Calculated properties

biaxially strained GaAs(110) (+3.0% in plane, otherwise clean), reaction H* + H* → H2(g) (recombinative desorption) at two bonded surface atoms (Ga-H and As-H), 1.44 nm² cell | ωB97M-V//r2SCAN+rVV10 (remark: r2SCAN+rVV10 missed its lab check on barriers; a higher saddle may lie on the way) | activation barrier: 1.67 eV | reverse barrier (from the adsorbed products): 1.51 eV
Ge(111):H (1 H per top Ge), etch step (*Ge)SiHCl2 → *GeH + SiCl2(g) (SiCl2 leaving), 1.25 nm² cell | HSE06-D3(BJ)//r2SCAN+rVV10 with a CCSD(T) cluster correction (remark: r2SCAN+rVV10 missed its lab check on barriers) | activation barrier: 2.32 eV | overall barrier (largest rise from any state to a later one, desorption included): 2.32 eV
(101) surface of α-cristobalite SiO<sub>2</sub> with 4.9 Q³ silanols per nm², reaction O-AlMe(OiPr)* + H2O2 → O-Al(OMe)(OiPr)* + H2O (oxidant's insertion; following O-H* + AlMe2(OiPr) → O-AlMe(OiPr)* + CH4; the grafted Al is bonded to one O and one OH of the surface), 1.63 nm² cell | rev-vdW-DF2//r2SCAN+rVV10 (remark: not checked against measurements) | activation barrier (from the adsorbed state): 1.22 eV | transition-state energy (relative to the separated reactants): 0.41 eV | reverse barrier (from an intermediate): 4.53 eV
β-Si3N4(0001) with 6.0 NH2 and 6.0 NH per nm², reaction Ga-N-H* + TiCl4 → Ga-N-TiCl3* + HCl (next cycle's ligand exchange; following N-H* + GaMe3 → N-GaMe2* + CH4 and then N-GaMe2* + NH3 → N-GaMe(NH2)* + CH4 and then N-GaMe(NH2)* + NH3 → N-Ga(NH2)2* + CH4; the grafted Ga is bonded to one N and one NH2 of the surface), 1.50 nm² cell | HSE06-D3(BJ)//r2SCAN+rVV10 with a ωB97M-V cluster correction (remark: r2SCAN+rVV10 missed its lab check on barriers; a higher saddle may lie on the way) | activation barrier (largest rise from a minimum to a saddle): 1.10 eV | transition-state energy (relative to the separated reactants): -1.09 eV | reverse barrier (largest rise from a minimum to a saddle): 0.23 eV